DFT results

C12H12N2Te2 (P-1, No. 2), +1.5% uniaxial strain along [001]
functional: HSE06+D3(BJ)
calculated bandgap energy: 2.13 eV

NaCu2SbS4 (I-42m, No. 121), on the lattice of AgCu2SbS4
functional: HSE06 hybrid DFT
calculated bandgap energy: 1.34 eV